Calculated properties

| crystal | space group | case | method | remark | result |
|---|---|---|---|---|---|
| ScF$_3$(100) at its fivefold site | - | ligand transfer F* + HCOOH → HCOO* + HF, which hands HCOO to a top Sc atom (originally bonded to 5 F), 1.62 nm² cell | RPBE//r²SCAN+rVV10 | r2SCAN+rVV10 missed its lab check on barriers; a lower path may exist; the product has a lower form | overall barrier (largest rise from any state to a later one, desorption included) 1.93 eV |
| Sn | I4$_1$/amd, tetragonal | white-tin-type structure, in shear on (010) along [100], other stresses relaxed | r2SCAN meta-GGA | - | distance between the Sn-Sn neighbours that the load stretches most (at 14% shear strain) 3.082 Å; distance between the Sn-Sn neighbours that the load stretches most (at 15.8% shear strain) 3.096 Å; distance between the Sn-Sn neighbours that the load stretches most (at 16.2% shear strain) 3.111 Å; distance between the Sn-Sn neighbours that the load stretches most (at 16.6% shear strain) 3.257 Å; distance between the Sn-Sn neighbours that the load stretches most (at 17.5% shear strain) 3.253 Å |
| hydroxylated hexagonal-phase La$_2$O$_3$ (0001) (OH coverage = 10.0 nm⁻²) | - | reaction O-H* + O-La(iPrCp)2* → (O)2La(iPrCp)* + iPrCpH (later ligand exchange; following O-H* + La(iPrCp)3 → O-La(iPrCp)2* + iPrCpH; the grafted La is bonded to one O and two OH of the surface), 1.20 nm² cell | rev-vdW-DF2//r²SCAN+rVV10 | not checked against measurements | reaction energy (to the separated products) 1.56 eV; reaction energy (to the separated products, at the best site found) 1.50 eV; reaction energy (to the adsorbed products, before desorption) 0.69 eV; desorption energy of the gaseous product 0.87 eV |
| gas-phase abstraction reaction (EtCp)Rh(CO)2 + NH$_2$ → Rh(cyclo[C(CH$_2$CH$_2$)CHCHCHCH])(CO)$_2$ + NH$_3$ | - | - | ωB97M-V//ωB97X-D3(BJ) | - | Eckart tunneling factor at the highest transition state (100 °C) 10; Eckart tunneling factor at the highest transition state (200 °C) 4.1; Eckart tunneling factor at the highest transition state (300 °C) 2.6; Eckart tunneling factor at the highest transition state (400 °C) 2 |
| single Si adatom on clean InP(110) | - | - | rev-vdW-DF2 | not checked against measurements; the adatom is metastable, as it's lower once it enters or rearranges the surface | adsorption energy from the free atom (negative if bound) -2.887 eV |
| gaseous SiH3Ph | - | name: phenylsilane | binary-encounter-Bethe (BEB) theory on G0W0 levels//ωB97X-D3(BJ) | not checked against measurements | total electron-impact ionization cross section at 10 eV 0.208 Å²; total electron-impact ionization cross section at 12 eV 0.948 Å²; total electron-impact ionization cross section at 15 eV 3.13 Å²; total electron-impact ionization cross section at 20 eV 7.31 Å²; total electron-impact ionization cross section at 30 eV 13.3 Å²; total electron-impact ionization cross section at 50 eV 17.7 Å² |
| cyclo[C(CH)CHCHCHCH](ads) → cyclo[C(C)CHCHCHCH](ads) + H(ads) on Si-terminated HfSi(210) (axis convention b < c < a) | - | - | RPBE//rev-vdW-DF2 | - | activation barrier from the adsorbed reactant 0.86 eV |
| the reaction Ru(CH3CH)Cp(CO)2* → RuCp(CO)2* + CH3CH* on Ru(10-11) | - | - | harmonic transition-state theory on RPBE//rev-vdW-DF2 | a lower path, on which other bonds change too, may exist | log10 of the backward rate constant in s⁻¹ (300 °C, per site at unit coverages) 4.2 |
| an S vacancy with added F near the interface of amorphous Al2O3 on monolayer MoS2 | - | 1.5 Å into the monolayer MoS2 from interface 1 | r²SCAN+rVV10 | one site in one model; not checked against measurements | passivation reaction energy (negative if exothermic) exchanging atoms with F2 molecules (Fermi level at mid-gap of monolayer MoS2) -3.88 eV; passivation reaction energy (negative if exothermic) from HF, releasing 1/2 H2 (Fermi level at mid-gap of monolayer MoS2) -1.06 eV |
| bare AlSb(110) surface | - | reaction PH2C(CH3)3(g) → PHC(CH3)3* + H* (dissociative adsorption; PHC(CH3)3 goes to the Al atom and H to the Sb atom) at two bonded surface atoms (bare Al and bare Sb), 1.61 nm² cell | ωB97M-V//r²SCAN+rVV10 | r2SCAN+rVV10 missed its lab check on barriers | activation barrier (from the adsorbed state) 1.80 eV; transition-state energy (relative to the separated reactants) 0.42 eV; reverse barrier 0.88 eV |
| SiO$_2$(101) (α-cristobalite, 4.9 single silanols/nm²) | - | band of the O-C stretch of CH3 bonded to O (the lower in wavenumber of 2 such; one mode per cell) at the reacting site after the step O-Hf(OMe)3* + H2O → O-Hf(OH)(OMe)2* + MeOH (earlier: Hf(OMe)4 monomer binds at O-H and loses OMe as MeOH), 1.6 nm² cell | rev-vdW-DF2 | not checked against measurements; the product may have lower forms | infrared intensity (per cell, field normal to the surface) 38 km/mol |
| the reaction C6H6* → cyclo[CCHCHCHCHCH]* + H* on Si-terminated tetragonal WSi2(112) precovered with 14.5 Si per nm² | - | 1.24 nm² cell | rev-vdW-DF2 | this method missed its lab check on clean surfaces' barriers; the surface itself rearranges; the layer rearranges into a lower form than its reference; the search may have missed a lower arrangement of the layer | reverse activation barrier from the separately adsorbed products 1.62 eV |